Simulation summary

- rhombohedral InBi₂Se₄ (space group R-3m): GFN1-xTB (tight binding) (remark: without LO-TO splitting) ω_max(Γ) 187 1/cm
- monoclinic TeO₂ (space group C2/c), shear strain of +3% between the [100] and [010] directions: mBEEF direction-averaged hole mass m_h (harmonic mean) 1.131 m₀